Calculated properties

PET-MAD-S 1.6 (machine-learned potential) run on MgPbSn2Te4 in P2/m, +1.5% biaxial strain in the (001) plane finished: volume = 32 Å³ per atom
PBEsol+D3(BJ) run on orthorhombic Ba2Ga3Sn in Pmm2, #25 finished: energy of formation = -0.6 eV per atom